First-principles data

Calculations on stannite copper zinc silicon sulfide with HSE06 yield a net magnetic moment μ of 0.00 Bohr magnetons per atom. Calculations on Fr2Sr2BiAs (Pmma) with r2SCAN+rVV10 yield a density of 5.47 g/cm^3 and an E_compound − E_competing phases of 10 meV/atom. Calculations on TaNbSe (P4/nmm) with optB86b-vdW yield a density of 10.42 g/cm^3 and a DOS at E_F of 0.603 per eV per atom. With PBE, we obtain for Cs3Cr2Br3Cl6 (R3m) a net magnetic moment μ of 0.00 Bohr magnetons per atom. With r2SCAN, we obtain for Ag3ZrF10 (P-3m1) an average volume per atom of 14.8 Å³ per atom. With r2SCAN, we obtain for Na2AgO2 (Immm) a density of 4.20 g/cm^3, an E_compound − E_competing phases of 68 meV/atom and an E_coh per atom of 3.12 eV per atom. With r2SCAN, we obtain for BaPtO3 (P63/mmc) an average volume per atom of 15.3 Å³ per atom. With r2SCANh, we obtain for CuCdO2Br (Cmcm) a calculated band gap E_g of 1.68 eV. With r2SCAN+rVV10, we obtain for Rb2MgCl4 (I4/mmm) an E_form of -2.31 eV per atom. Calculations on Na4MnOF4 (R3m) with r2SCAN yield a density of 3.21 g/cm^3, an E_compound − E_competing phases of 25 meV/atom and an E_coh per atom of 4.11 eV per atom. With r2SCAN+U, we obtain for Magnéli phase tetravanadium heptoxide a highest magnetic moment on any atom of 1.43 Bohr magnetons, a μ_0M of 0.63 T and an energetic preference for ferromagnetism over the lowest-lying alternative ordering of 7 meV per magnetic atom. With r2SCAN, we obtain for GdMg4Au4 (I4/mmm) a bulk elastic modulus of 79 GPa. Calculations on CuAuSe4 (P21/m) with r2SCAN yield an E_form of -0.12 eV per atom. With PBE, we obtain for LiCrGe (F-43m) an average volume per atom of 17.2 Å³ per atom. Calculations on Gd5H7S4 (R3m) with PBE yield a density of 6.70 g/cm^3, an E_compound − E_competing phases of -7 meV/atom and an E_coh per atom of 4.22 eV per atom. With PBEsol+DMFT at 600 K with a fixed double counting, we obtain for CoPdO4 (P2/m) (double counting: fixed, kelvin: 600) a magnetic-ion PDOS normalized to the total DOS at the poorer DMFT gap edge (0 when the gap is absent or determined by a wide band) of 0.0 %. With r2SCAN+rVV10, we obtain for Mg2TiO3(TeO3) (P-3) an average volume per atom of 12.4 Å³ per atom. With r2SCAN, we obtain for In17Mo4S32 (Cmm2) a density of 4.76 g/cm^3, an E_compound − E_competing phases of 31 meV/atom and an E_coh per atom of 3.74 eV per atom. With PBE, we obtain for ScCrC2 (P63/mmc) a density of 4.86 g/cm^3, an E_coh per atom of 6.35 eV per atom and a DOS at E_F of 0.46 per eV per atom. Calculations on BiCuTeBr2 (Pnma) with HSEsol yield a calculated band gap E_g of 1.74 eV. Calculations on CeRu3Al2 (P6/mmm) with PBE yield an average volume per atom of 17.3 Å³ per atom. With r2SCAN, we obtain for Sr5Fe2O9 (I4/mmm) (remark: the magnetic order is undecided) a net magnetic moment μ of 0.49 Bohr magnetons per atom. With r2SCAN+rVV10, we obtain for silver tetrabromomercurate (Cmmm) a density of 6.57 g/cm^3, an E_compound − E_competing phases of 9 meV/atom and an E_coh per atom of 2.33 eV per atom. With r2SCAN0, we obtain for Ba3Al2O5Br2 (I4/mmm) a net magnetic moment μ of 0.00 Bohr magnetons per atom. Calculations on Cs2InBi (R3) with r2SCAN yield a density of 5.26 g/cm^3, an E_compound − E_competing phases of 41 meV/atom and an E_coh per atom of 1.97 eV per atom. Calculations on DyCuGe2 (Cmcm) with r2SCAN yield a density of 8.47 g/cm^3, an E_compound − E_competing phases of 49 meV/atom and a DOS at E_F of 0.20 per eV per atom. With r2SCAN, we obtain for CsAuO2 (Cmcm) an average volume per atom of 24.7 Å³ per atom. Calculations on hafnium(IV) nitride (Cmc21) with PBE yield a net magnetic moment μ of 0.00 Bohr magnetons per atom. Calculations on CsPb (C2/c) with r2SCAN yield an average volume per atom of 51.3 Å³ per atom. With PBE, we obtain for DyAu8In (P4/m) an E_form of -0.34 eV per atom. Calculations on TlTaS3 (Pnma) with r2SCAN+rVV10 yield an E_form of -0.96 eV per atom. Calculations on SbAsBr5F3 (P-1) with r2SCAN+D4 yield an average volume per atom of 27.8 Å³ per atom.